| Crystal | Case | Theory | Remark | VBM depth below vacuum [eV] |
|---|---|---|---|---|
| ZnGeCl₆ | 2D slab, on the lattice of ZnGeBr6 | PBE0@PBE | - | 9.36 |
| Bi₂SeTe₂ | 2D slab | DFT (PBE) | - | 5.46 |
| PbFI | 2D slab, +1.5% biaxial strain in its plane | DFT (PBE) | - | 6.63 |
| CdBr2 | sheet | DFT (PBE) | - | 7.29 |
| gallium(II) telluride | 2D slab | DFT-LDA | - | 5.45 |
| ZrSnS₄ | 2D slab | DFT (PBE) | - | 6.54 |
| stannous oxide | 2D slab | DFT (PBE) | - | 5.35 |
| GeSb2Se4 | sheet | r2SCAN+rVV10 | doubtful | 4.98 |